DFT results

nickel monosilicide, (001) surface slab, thickness ≈ 8 Å, Al substituted for the outermost Si by GGA-PBEsol → density of states within about 0.2 eV of the Fermi energy 0.376 states/eV per atom
ordered PtS0.5Se1.5 in Cm by r2SCAN+D3(BJ) → density of states within about 0.2 eV of the Fermi energy 0.072 states/eV per atom
HfZrS3Te in Cm, 2D slab, layer number N = 1 by DFT-LDA → density of states within about 0.2 eV of the Fermi energy 0.133 states/eV per atom
awaruite (Ni3Fe) by WC → density of states within about 0.2 eV of the Fermi energy 0.696 states/eV per atom, spin polarization near the Fermi level -56.50 %, highest spin magnetic moment among all atomic sites 2.870 Bohr magnetons; vs experiment: ordered moment = 2.97 μB (Cu3Au type, for Fe, ordered, neutron diffraction)
MnZnTe2 in P-3m1 by DFT-LDA → density of states within about 0.2 eV of the Fermi energy 0.474 states/eV per atom, ⟨vF⟩ 3.695 10⁵ m/s, spin polarization near the Fermi level 0.62 %, highest spin magnetic moment among all atomic sites 4.313 Bohr magnetons
Ge2Al2S5 in P-3m1, 2D slab, N = 2 layers by r²SCAN (remark: doubtful) → density of states within about 0.2 eV of the Fermi energy 0.025 states/eV per atom
MoIr in P-6m2, (11-20) slab, 9.6 Å slab by SCAN → density of states within about 0.2 eV of the Fermi energy 0.903 states/eV per atom
MgNi2P in Pnma, (100) slab, 16.0 Å slab by GGA-PBEsol → density of states within about 0.2 eV of the Fermi energy 0.397 states/eV per atom
rock-salt tantalum carbide in Fm-3m, (110) slab, 7.9 Å slab by GGA-PBEsol → density of states within about 0.2 eV of the Fermi energy 0.475 states/eV per atom
RhCuAl4 in I422, (100) slab, 12.1 Å slab by GGA-PBE → density of states within about 0.2 eV of the Fermi energy 0.442 states/eV per atom
La2ScFeO6 in P-6m2 by GGA-PBE (remark: not the ground state) → density of states within about 0.2 eV of the Fermi energy 0.274 states/eV per atom, spin polarization near the Fermi level 13.03 %, highest spin magnetic moment among all atomic sites 3.175 Bohr magnetons
Al2MnCu in P4/mmm by GGA-PBEsol → density of states within about 0.2 eV of the Fermi energy 0.454 states/eV per atom, ⟨vF⟩ 4.288 10⁵ m/s, spin polarization near the Fermi level -16.38 %, highest spin magnetic moment among all atomic sites 2.061 Bohr magnetons